Computed values

## iPrOH adsorbed on bare anatase TiO2(101), coverage 0.86 per nm², intact
r2SCAN+rVV10 results
shortest bond length between an O atom of the adsorbate and an Ti atom of the surface: 2.20 Å
shortest H···O hydrogen-bond distance in O-H···O, adsorbate as donor: 2.30 Å
largest change in d(C–O) from the free to the adsorbed molecule: 0.032 Å
largest change in d(O–H) from the free to the adsorbed molecule: 0.011 Å

## SiOCH(CH3)2 on the Si/Ti-terminated C54 TiSi2(131) surface (a < b < c setting)
rev-vdW-DF2 results
closest O(ads)–Ti(surf) contact: 2.03 Å
shortest Si-Si bond length at the adsorbate/surface interface: 2.41 Å
closest Si(ads)–Ti(surf) contact: 2.75 Å
carbon–carbon bond length in the adsorbate: 1.52 Å
C–O bond length in the adsorbate: 1.47 Å
O–Si bond length in the adsorbate: 1.84 Å